Calculated properties

[r2SCAN+U] Fe2O(SO4)2 (C2/m, monoclinic), (10-1) slab: IP = 7.7 eV
[DFT (r2SCAN)] copper cadmium indium selenide CuCd2InSe4 (I-42m, tetragonal): average volume per atom = 27 Å³/atom
[DFT (r2SCAN)] yttrium molybdenum boride YMoB3 (P21/m, monoclinic): twice the first moment of the Eliashberg function α²F(ω) = 471 meV², Allen-Dynes logarithmic average frequency ω_ln (r2SCAN, any SOC correction included) = 35.2 meV
[DFT (r2SCAN)] platinum palladium silicide Pt2PdSi (C2/m, monoclinic): bulk modulus K = 201 GPa
[DFT (r2SCAN)] Dion–Jacobson rubidium calcium niobate (remark: without LO-TO splitting): maximum zone-center phonon frequency (no LO-TO splitting) = 938 1/cm
[DFT (r2SCAN)] niobium vanadium carbide Nb2VC2 (R-3m, rhombohedral), spin-orbit: if heavy: r2SCAN resistivity of a square wire of width 8 nm at 300 K, including any spin-orbit correction = 30.4 uOhm cm
[r2SCAN+U] Fe5O(PO4)3 (P21/m): formation energy = -2.1 eV atom⁻¹
[DFT (r2SCAN)] scandium titanium nitride ScTi9N10 (P-1, triclinic): ρ_calc = 5.31 g cm⁻³, decomposition energy ΔE_d (compound minus competing phases) = 5 meV/atom, cohesive energy = 6.67 eV atom⁻¹, density of states at the Fermi energy = 0.38 per eV per atom